Computed values

crystal, case, theory, remark, "stable defect charge at E_F − E_V = 0, with E_V that of Si [e]", charge state of lowest formation energy at the Si conduction band minimum [e]
Si vacancy near the SiO2/Si(001) interface (model 3), "7.6 Å into the Si from interface 1, Si coordination 4", r2SCAN, one site in one model; shallow levels aren't counted, 1, -2